Simulation summary

Formula & Symmetry & Method & Remark & Energy of mixing from Cu3SbSe4 and Cu3SbTe4 in the I-42m structure [meV/atom] \\
\hline
Cu3SbTe2Se2 & #5 & SG4 & doubtful: it includes the strain energy of another functional's geometry & 5.320 \\